Simulation summary

| Compound | Space group | Case | Theory | Longest B bond length in the first coordination shell [angstrom] | (001) out-of-plane strain [%] |
|---|---|---|---|---|---|
| orthorhombic AlBN2 | Pmc21 | biaxially strained by +1% in the (001) plane | r2SCAN | 1.703 | -0.531 |